Computed values

| Crystal | System | Theory | Remark | Result |
|---|---|---|---|---|
| amorphous oxide with a metal composition of In:Ga:Zn = 2:1:1 | O atom (bonded to 3 In and 1 Zn; 3.95 Å from the defect) at interstitial H (charge -1; as H on metal; nearest metals Zn at 1.7 Å, Zn at 1.7 Å, In at 2.5 Å, Ga at 3.0 Å and Zn at 3.2 Å) | HSE06 on r2SCAN geometries | such values missed their lab check; a learned potential made the glass; usually not the lowest form at this charge | ¹⁷O C_Q -1.71 MHz |
| amorphous In-Ga-Zn oxide (In:Ga:Zn = 1:3:2) | O atom (bonded to 1 In, 1 Ga and 1 Zn at 1.80 to 2.02 Å), defect-free, quenched sample 7 | r2SCAN with semicore states | such values missed their lab check; a learned potential made the glass | ¹⁷O C_Q 5.36 MHz |
| amorphous InGaZnO<sub>4</sub> (a-InGaZnO<sub>4</sub>) | O atom (bonded to 1 In, 1 Ga and 1 Zn; to 1 In, 2 Ga and 1 Zn without the defect; 1.81 Å from the defect) at interstitial H (charge +1; as a hydroxyl; nearest metals Zn at 2.2 Å, Zn at 2.4 Å, In at 2.5 Å, Ga at 2.7 Å and Ga at 2.8 Å) | HSE06 on r2SCAN geometries | such values missed their lab check; a learned potential made the glass | ¹⁷O C_Q 4.26 MHz |
| amorphous oxide with a metal composition of In:Ga:Zn = 1:1:2 | O atom (bonded to 2 In and 2 Zn; 2.62 Å from the defect) at an O vacancy holding two H (charge +2; as one H on metal and a hydroxyl; the missing O was bonded to 3 In and 1 Zn; nearest metals Zn at 1.9 Å, In at 2.0 Å, In at 2.3 Å, In at 2.9 Å and Zn at 3.7 Å) | r2SCAN | such values missed their lab check; a learned potential made the glass | ¹⁷O C_Q 2.73 MHz; asymmetry parameter η of the electric field gradient tensor 0.06 |
| amorphous In-Ga-Zn oxide (In:Ga:Zn = 2:3:1) | O atom (bonded to 4 In at 2.10 to 2.31 Å), defect-free, quenched sample 2 | LAK on r2SCAN geometries | such values missed their lab check; a learned potential made the glass; the sign means little, as η is near 1 | ¹⁷O C_Q -2.22 MHz |
| Ga-Zn-O in the amorphous phase (Ga:Zn at. ratio 2:1) | O atom (bonded to 2 Ga and 1 Zn; 3.40 Å from the defect) at an O vacancy holding two H (charge 0; as two H on metals; the missing O was bonded to 3 Ga; nearest metals Ga at 1.9 Å, Ga at 2.0 Å, Ga at 2.4 Å, Ga at 3.3 Å and Ga at 3.4 Å) | LAK on r2SCAN geometries | such values missed their lab check; a learned potential made the glass | ¹⁷O C_Q 5.95 MHz |
| amorphous oxide with a metal composition of In:Ga:Zn = 2:2:1 | O atom (bonded to 2 In, 1 Ga and 1 Zn at 1.87 to 2.61 Å), defect-free, quenched sample 8 | r2SCAN | such values missed their lab check; a learned potential made the glass | ¹⁷O C_Q -2.76 MHz; asymmetry parameter η of the electric field gradient tensor 0.66 |
| amorphous oxide with a metal composition of In:Ga:Zn = 10:1:1 | O atom (bonded to 3 In; 2.26 Å from the defect) at an O vacancy holding two H (charge +2; as one H on metal and a hydroxyl; the missing O was bonded to 4 In; nearest metals In at 2.1 Å, In at 2.2 Å, In at 2.3 Å, In at 2.3 Å and In at 3.4 Å) | r2SCAN | such values missed their lab check; a learned potential made the glass | ¹⁷O C_Q 2.72 MHz; asymmetry parameter η of the electric field gradient tensor 0.63 |
| amorphous oxide with a metal composition of In:Ga:Zn = 3:1:1 | O atom (bonded to 4 In; 3.49 Å from the defect) at an O vacancy holding two H (charge +2; as one H on metal and a hydroxyl; the missing O was bonded to 3 In; nearest metals In at 1.8 Å, In at 2.5 Å, In at 2.7 Å, Zn at 3.3 Å and In at 3.5 Å) | r2SCAN | such values missed their lab check; a learned potential made the glass | ¹⁷O C_Q -2.48 MHz; asymmetry parameter η of the electric field gradient tensor 0.59 |
| amorphous oxide with a metal composition of In:Ga:Zn = 1:3:6 | O atom (bonded to 1 In and 3 Zn; 3.98 Å from the defect) at interstitial H (charge -1; as a hydroxyl; nearest metals Zn at 2.4 Å, Zn at 2.5 Å, Ga at 2.8 Å, Ga at 2.9 Å and Zn at 2.9 Å) | HSE06 on r2SCAN geometries | such values missed their lab check; a learned potential made the glass; it may ionize in a larger cell; metals trap two of the electrons, and in HSE06 such forms are almost never as stable as charge +1 | ¹⁷O C_Q -3.75 MHz |